Computed values

1. Ag2 In1 Zn1 (space group No. 139), copper atom occupying a silver lattice site, on 1 of 16 sublattice sites: PBEsol density of states within about 0.4 eV of the Fermi energy 0.278 states/eV per atom
2. platinum dibismuthide (PtBi2) (space group No. 164), antimony atom occupying a bismuth lattice site, 8.33% Sb doping: PBEsol density of states within about 0.4 eV of the Fermi energy 0.539 states/eV per atom
3. Mo1 Se3 Sn1 Te1 (space group No. 156): BEEF-vdW density of states within about 0.4 eV of the Fermi energy 0.237 states/eV per atom
4. Nb1 Se1 Te1 (space group No. 8): r²SCAN+D3(BJ) density of states within about 0.4 eV of the Fermi energy 0.729 states/eV per atom, alloy formation enthalpy from the R3m parent compounds NbSe2 and NbTe2 9.370 meV/atom
5. Chevrel-phase YMo6Se8: vdW-DF3-opt2 density of states within about 0.4 eV of the Fermi energy 0.329 states/eV per atom
6. MnRu7Si4 (space group Cc), far pair: optB88-vdW density of states within about 0.4 eV of the Fermi energy 0.790 states/eV per atom, spin polarization near the Fermi level -2.40 %, total spin magnetic moment of the cell 4.939 Bohr magnetons, largest on-site spin moment 2.364 Bohr magnetons
7. iron monoboride (FeB) (space group No. 63): LDA density of states within about 0.4 eV of the Fermi energy 0.706 states/eV per atom, spin polarization near the Fermi level -48.52 %
8. Fe1 Hf2 V3 (space group No. 166), neutral hafnium-on-iron antisite, 24-atom supercell: HSE06 density of states within about 0.4 eV of the Fermi energy 0.725 states/eV per atom
9. Pt3 Ti2 Zr3 (space group No. 193), neutral vacancy on the titanium sublattice, 32-atom supercell: PBEsol density of states within about 0.4 eV of the Fermi energy 1.045 states/eV per atom
10. Co2 Ge4 Nb1 Ni2 W3 (space group No. 6): PBEsol density of states within about 0.4 eV of the Fermi energy 0.644 states/eV per atom, alloy formation enthalpy from the Pm parent compounds NbW3Ni4Ge4 and NbW3Co4Ge4 9.762 meV/atom
11. ZrNbMn4 (space group F-43m), Ti substituting for Nb, 1 in 4: PBEsol density of states within about 0.4 eV of the Fermi energy 1.317 states/eV per atom, spin polarization near the Fermi level 13.97 %, total spin magnetic moment of the cell 10.7 Bohr magnetons, largest on-site spin moment 0.780 Bohr magnetons
12. La2 Ni1 Zn3 (space group No. 25), gallium atom occupying a zinc lattice site (next to 1 Ni and 2 Zn), on 1 of 12 sublattice sites: PBEsol density of states within about 0.4 eV of the Fermi energy 0.814 states/eV per atom
13. AlB2-type manganese diboride, zinc atom occupying a manganese lattice site, on 1 of 8 sublattice sites: LDA density of states within about 0.4 eV of the Fermi energy 0.265 states/eV per atom, spin polarization near the Fermi level 10.75 %, total spin magnetic moment of the cell 4.008 Bohr magnetons, largest on-site spin moment 2.943 Bohr magnetons
14. L12 AuCu3, indium atom occupying a copper lattice site, on 1 of 24 sublattice sites: HSE06 density of states within about 0.4 eV of the Fermi energy 0.241 states/eV per atom
15. Ga1 Ge5 Mn6 Sc1 (space group No. 187), neutral vacancy on the germanium sublattice (site 1 of 4), 39-atom supercell: HSE06 density of states within about 0.4 eV of the Fermi energy 0.332 states/eV per atom, spin polarization near the Fermi level -20.02 %, largest on-site spin moment 3.772 Bohr magnetons
16. Ti4 V9 (space group No. 166), neutral vacancy on the vanadium sublattice (14-fold site), 52-atom supercell: LDA density of states within about 0.4 eV of the Fermi energy 1.509 states/eV per atom
17. Cr2 V3 (space group No. 139), tungsten atom occupying a chromium lattice site, on 1 of 10 sublattice sites: HSE06 density of states within about 0.4 eV of the Fermi energy 0.934 states/eV per atom
18. LaYNi4Ga2 (space group P-6m2): PBEsol density of states within about 0.4 eV of the Fermi energy 0.630 states/eV per atom
19. Mn1 S4 Sc3 (space group No. 221): HSE06 density of states within about 0.4 eV of the Fermi energy 0.298 states/eV per atom, spin polarization near the Fermi level -37.96 %, largest on-site spin moment 4.362 Bohr magnetons
20. Co2 Ga2 Y1 (space group No. 139), tantalum atom occupying an yttrium lattice site, on 1 of 5 sublattice sites: HSE06 density of states within about 0.4 eV of the Fermi energy 0.358 states/eV per atom
21. Ca1 Nb2 Ru3 (space group No. 123), zirconium atom occupying a niobium lattice site, on 1 of 8 sublattice sites: HSE06 density of states within about 0.4 eV of the Fermi energy 0.217 states/eV per atom
22. B2 Ir1 N2 Ni1 Y2 (space group No. 115), neutral boron-on-nickel antisite, 32-atom supercell: LDA density of states within about 0.4 eV of the Fermi energy 0.296 states/eV per atom
23. C5 Nb1 Si3 Ta1 (space group No. 156), hafnium atom occupying a tantalum lattice site, on 1 of 4 sublattice sites: HSE06 density of states within about 0.4 eV of the Fermi energy 0.207 states/eV per atom
24. Cu3 Ni3 Ti2 (space group No. 155), neutral boron interstitial, 32-atom supercell: HSE06 density of states within about 0.4 eV of the Fermi energy 0.285 states/eV per atom
25. YZrMo4 (space group F-43m), neutral Y vacancy, 24-atom cell: rMS-RPBEl density of states within about 0.4 eV of the Fermi energy 1.047 states/eV per atom
26. Ti2Ag (space group I4/mmm), Bi substituting for Ag, 1 in 9: WC density of states within about 0.4 eV of the Fermi energy 0.913 states/eV per atom
27. Y4HfTiIr2Si4 (space group I-42m): r2SCAN (remark: doubtful) density of states within about 0.4 eV of the Fermi energy 0.568 states/eV per atom, largest on-site spin moment 0.376 Bohr magnetons, alloy formation enthalpy from the P-4m2 parent compounds Y2TiIrSi2 and Y2HfIrSi2 2.015 meV/atom
28. Ge3 Y2 Zn6 (space group No. 157), neutral germanium self-interstitial, 33-atom supercell: HSE06 density of states within about 0.4 eV of the Fermi energy 0.177 states/eV per atom
29. LaTiAlGe2 (space group I-4m2), V substituting for Ti, 1 in 5: PBEsol density of states within about 0.4 eV of the Fermi energy 0.756 states/eV per atom, spin polarization near the Fermi level 3.51 %, total spin magnetic moment of the cell 1.264 Bohr magnetons, largest on-site spin moment 1.202 Bohr magnetons
30. Au2 Cu1 Sn1 (space group No. 160): PBEsol density of states within about 0.4 eV of the Fermi energy 0.338 states/eV per atom
31. Hf6MnSn2 (space group P-62m): HSE12s density of states within about 0.4 eV of the Fermi energy 0.689 states/eV per atom
32. D022 Pd3In, lithium atom occupying an indium lattice site, on 1 of 8 sublattice sites: rMS-RPBEl density of states within about 0.4 eV of the Fermi energy 0.756 states/eV per atom